DFT results

DFT (r2SCAN) predicts that CaLu2O4 (Pnma) has a density ρ of 8.20 g cm⁻³, a decomposition energy ΔE_d (compound minus competing phases) of 32 meV/atom and a cohesive energy of 6.80 eV per atom. Experiment gives it a density of 8.09 g/cm³ (CaFe2O4 type, single crystal, X-ray diffraction).

r2SCAN+rVV10 gives a (011)-oriented Ti3ZnN surface (Cmcm) an E_vac − E_F of 3.9 eV.

hybrid DFT (HSE06) gives BaLaCuS3 (Pnma) a calculated band gap of 2.0 eV.

DFT (r2SCAN) predicts that a (130)-oriented Sc4AsS4 surface (I4/m) has a surface energy per unit area of 0.7 J/m2.

DFT (r2SCAN) predicts that V7Ir (Im-3m) has a modulus of rigidity of 42 GPa and a Young's modulus (Y) of 118 GPa.

Boltzmann equation in r2SCAN+rVV10 predicts that rhombohedral FeF3 (remark: without scattering by spins) has a highest-to-lowest directional ratio of lattice thermal conductivity κ_l at 300 K obtained by solving the BTE with r2SCAN force constants of 1.56, a worst-direction phonon thermal conductivity k_ph at 300 K (Boltzmann transport, r2SCAN) of 6.48 W m-1 K-1, a directionally averaged lattice thermal conductivity κ_L at 300 K from the r2SCAN phonon BTE of 7.70 W m-1 K-1 and a mean phonon thermal conductivity κ_ph at 300 K and 20 nm grain size calculated using r2SCAN with van der Waals corrections of 4.26 W m-1 K-1.

r2SCAN, from the elastic constants gives BaMnTeO6 (P312) a polycrystalline P-wave velocity V_P of 5.64 km/s, a v_t (polycrystal) of 2.98 km/s and a Θ_D (elastic) of 398 K.

Boltzmann equation in the hybrid HSE06 predicts that orthorhombic MgGeN2 (Pna21) has a proportion of lattice thermal conductivity due to interband phonon tunnelling at 300 K (Boltzmann transport, HSE06) of 0.43 %, a κ_ph anisotropy ratio (max/min, 300 K, HSE06-BTE) of 1.08, a κ_L along the lowest-κ_L direction (HSE06, 300 K) of 64.09 W m-1 K-1, a mean frequency-normalised phonon linewidth at 300 K from HSE06 Boltzmann transport of 0.41 % and an average lattice thermal conductivity at 300 K from the Boltzmann transport equation (HSE06) of 66.93 W m-1 K-1.

DFT (r2SCAN) predicts that LuYGa6 (P63/mmc) has an average volume per atom of 19 Å³ per atom.

DFT (r2SCAN) predicts that Ta4W3 (I4/mmm) has a magnetic moment per atom of 0.0 Bohr magnetons per atom.

optB86b-vdW gives RbOH·H2O (Cmc21) a density ρ of 2.91 g cm⁻³ and a decomposition energy ΔE_d (compound minus competing phases) of -24 meV/atom.

DFT (r2SCAN) predicts that EuGdAlO4 (I4mm) has a magnetic moment per atom of 0.0 Bohr magnetons per atom.